Crystal; Space group; System; Functional; Calculated VBM–CBM gap [eV]; measured
hafnon (hafnium silicate); -; +3% biaxial strain in the (001) plane, other dimensions held; HSE06; 6.80; unstrained HfSiO4 (amorphous): band gap 6.0 eV
Ge2TeSe4S2; C2; -3% uniaxial strain along [010], other dimensions held; LDA; 0.00; -
CsPbBiBr6; P312; on the lattice of CsPbBiCl6; HISS; 4.13; -
cuprite cuprous oxide; -; +1.5% uniaxial strain along [110]; MS0; 0.73; unstrained Cu2O (Pn-3m): band gap 2.17 eV (0 K)